Simulation summary

Compound  Space group  Case  Theory  Remark  Surface energy [J/m2]
monoclinic zirconium hydride (Zr₃H₅)  C2/m, No. 12  (13-1) slab  r2SCAN  -  1.55
YScS3  Pnma  (001) surface  r2SCAN+rVV10  -  1.02
ScTiTaOs4Al  P4/mmm  (113) surface  r2SCAN  -  3.05
tetragonal SrCu₂Al₂ intermetallic  I4/mmm, No. 139  (116) slab  r2SCAN  -  1.10
trigonal cesium lutetium gold antimonide (CsLuAu₂Sb₂)  P-3m1, No. 164  (0001) slab, another termination  r2SCAN  -  0.53
tetragonal magnesium nickel iridium boride (Mg₂NiIr₅B₂)  P4/mbm, No. 127  (110) slab  r2SCAN  -  2.16
α-O₃Rh₂(10-14) surface  -  -  r2SCAN+rVV10  -  2.22
La2B8O15  P2/c  (010) surface  r2SCAN  -  1.00
tetragonal uranium zirconium carbide (U₄Zr₅C₉)  I4/mmm, No. 139  (001) slab  r2SCAN  -  1.47
orthorhombic lanthanum niobium oxide (LaNb₃O₉)  Pna2₁, No. 33  (100) slab  PBEsol  -  0.88
tetragonal Ga₂GeTe(110) surface  I-42d, No. 122  -  r2SCAN+rVV10  -  0.72
rhombohedral O₄SiZn₂(11-20) surface  R-3, No. 148  -  r2SCAN  -  1.13
rhombohedral manganese cobalt silicide (Mn₃CoSi₄)  R3, No. 146  (3-1-21) slab  r2SCAN  -  1.81
rhombohedral strontium nickel oxide (SrNiO₂)  R-3, No. 148  (11-20) slab, spin-unpolarized  r2SCAN  -  0.54
hexagonal B₂C₄Sc₂Ti₃(10-12) surface  P6₃/mmc, No. 194  -  r2SCAN  -  2.79
Hf2TaO2N3  Cmcm  (100) surface  r2SCAN  -  1.23
tetragonal cesium cadmium indium arsenide (CsCdIn₂As₃)  P4₂/mmc, No. 131  (101) slab  r2SCAN  -  0.36
LiIr4Bi12  Im-3  (110) surface, another cut  r2SCAN+rVV10  -  0.95
hexagonal AgAl₃ intermetallic  P6₃/mmc, No. 194  (10-11) slab  r2SCAN+rVV10  -  0.69
monoclinic Bi₁₇GdSSe₁₈Te₁₇(010) surface  Cm, No. 8  -  r2SCAN+rVV10  perhaps lowered by a distortion  0.50
ZnPo  F-43m  (331) surface  r2SCAN+rVV10  may be polar  0.48
Hf3N4  Pnma  (111) surface  r2SCAN  -  2.04
trigonal hafnium titanium carbide (Hf₂TiC₃)  P-3m1, No. 164  (01-12) slab  r2SCAN  -  1.80
trigonal lithium yttrium telluride (LiYTe₂)  P-3m1, No. 164  (0001) slab  r2SCAN  -  0.33
tetragonal Pt₂CoAl intermetallic  P4/mmm, No. 123  (212) slab  r2SCAN  -  1.90
monoclinic thallium neodymium selenide (Tl₃NdSe₃)  P2₁/m, No. 11  (20-1) slab  r2SCAN+rVV10  -  0.25
γ′-AlCu₃(001) surface  -  -  r2SCAN  -  1.45
BaLa2Te4  I-42d  (301) surface  r2SCAN+rVV10  -  0.70
orthorhombic MoO₅Si(201) surface  P2₁2₁2₁, No. 19  -  r2SCAN+U+rVV10  -  0.91
tetragonal Pd₄Pt₄Bi intermetallic  I4/mmm, No. 139  (411) slab  r2SCAN+rVV10  -  1.82
K8PdI6  Fm-3m  (100) surface  r2SCAN+rVV10  may be polar  0.24
monoclinic tantalum tungsten nitride (Ta₃₅WN₁₈)  Cm, No. 8  (11-1) slab  r2SCAN  -  2.96